First-principles data

We ran revPBE on a 2D slab of Ge2TeSe (remark: doubtful: it includes the strain energy of another functional's geometry) and found that its energy of mixing from GeTe and GeSe as such sheets is 5.688 meV/atom.